{"compound": "YbGaSn", "space_group": "#194", "method": "PBEsol", "electrical resistivity due to phonon scattering at room temperature along the least resistive direction [micro-ohm cm]": 21.16, "ratio of the resistivity along the least conductive direction to that along the most conductive": 3.04, "Ziman resistivity ρ_e-ph at T = 77 K [micro-ohm cm]": 5.46, "phonon-limited (1/ρ)(dρ/dT) at room temperature [% per K]": 0.347}
{"compound": "Na2SrZnSb2", "space_group": "Pmc21", "method": "r2SCAN+rVV10", "calculated band-gap energy [eV]": 0.43}
{"compound": "TiAs2O7", "space_group": "C2/c", "method": "r2SCAN", "ΔE_f [eV atom⁻¹]": -1.89}
{"compound": "Ti2CN", "space_group": "I41/amd", "method": "anisotropic Eliashberg theory in PBEsol", "T_c obtained by solving the anisotropic Eliashberg equations [K]": 0.9}
{"compound": "tin selenohypodiphosphate (Sn₂P₂Se₆)", "space_group": "#148", "method": "r2SCAN+rVV10", "m_h* along the heaviest direction [m_0]": 1.04, "VB1–VB2 splitting at the VBM [eV]": 0.59, "minimum interband spacing to the next-higher band over near-edge electron states [eV]": 0.99, "minimum VB1–VB2 splitting over states near the VBM [eV]": 0.33, "energy of the lowest opposite-spin conduction state above the conduction band minimum [eV]": 0.00, "absolute VBM offset between spin channels [eV]": 0.00}
{"compound": "NaB₆", "space_group": "#221", "method": "r2SCAN", "calculated density [g/cc]": 2.04, "energy relative to the most stable decomposition products [meV per atom]": 37, "cohesive energy [eV atom⁻¹]": 5.52, "total density of states (TDOS) at E_F [per eV per atom]": 0.15, "measured": "NaB6 (phase not stated): density = 2.12 g/cm³ (300 K, pycnometric)"}
{"compound": "Ti₂Sn", "space_group": "#11", "method": "r2SCAN", "magnetization M [Bohr magnetons per atom]": 0.00}
{"compound": "BaIr₂P₂", "space_group": "#139", "system": "compare: structure", "method": "BEEF-vdW", "formation energy calculated with the BEEF-vdW functional [eV atom⁻¹]": -0.848, "standard deviation σ_BEEF of the formation energy E_f [eV atom⁻¹]": 0.067, "standard deviation σ of ΔE vs. the lower-energy crystal structure in the trial report [meV per atom]": 25, "proportion of the ensemble in which it is energetically favoured over the lower-lying structure from its trial report [%]": 27}